compound & system & functional & EA [eV] \\
\hline
MoSeTe & two-dimensional crystal & WC & 3.67 \\
GeSe2 & sheet, +3.2% biaxial strain in its plane & PBE+D3(BJ) & 5.80 \\